Simulation summary

RhSn₂ (space group I4/mcm, tetragonal), Ir_Rh, substituted fraction x = 1/8 | HSE06 | substitutional energy: 0.63 eV
Ru₂CoCu₄Al (space group R3m, rhombohedral), Mn_Ru (next to 3 Al, 1 Co, 7 Cu and 3 Ru), substituted fraction x = 1/8 | LDA (remark: doubtful: it includes the strain energy of another functional's geometry) | substitutional energy: 0.22 eV
B8 aluminum arsenide, Pb_Al, substituted fraction x = 1/18 | PBEsol | substitutional energy: 1.72 eV
Hf3TiS4Se4 (space group Cm), sheet, 1 layer | r2SCAN+rVV10 | valence band maximum below the vacuum level: 6.03 eV
SrPt₂CuSi₂, film, in (10-10) orientation,, ~11 Å thick, indexed on the ordered crystal's axes, outermost Pt replaced by Co | r2SCAN (remark: doubtful) | E_vac − E_F: 4.30 eV
In₁₅Ga₉Te₁₂As₂Se₁₀ (space group Cm, monoclinic), well-separated dopants | r2SCAN+D3(BJ) (remark: doubtful) | total spin magnetic moment of the cell: 0.444 Bohr magnetons | maximum local spin moment: 0.057 Bohr magnetons
TiPt2S2Se4 (space group P-3m1), neutral S vacancy, 36-atom cell | r2SCAN+D3(BJ) | mean radial displacement of the defect's first coordination shell (positive outward): 0.301 angstrom | maximum host-atom displacement: 0.316 angstrom
MgZrRuRh (space group P4mm) | r2SCAN | near-Fermi-level density of states (DOS, window half-width ≈ 0.4 eV): 0.438 states/eV per atom
Y₂Sb(100) surface (space group P4/nmm, tetragonal), 6.6 Å thick | HISS+SOC (remark: doubtful: it includes the strain energy of another functional's geometry) | surface energy γ: 0.98 J m⁻²
ordered Sb₂S₀.₅Te₂.₅, 2D form | r2SCAN | conduction band minimum below the vacuum level: 4.18 eV
Ag₄Au₄Al (space group Cm, monoclinic) | EAM (force field) | bulk modulus K: 131 GPa
TiTaN (space group P3m1, trigonal) | PET-OMAD-S (machine-learned potential) | bulk modulus K: 217 GPa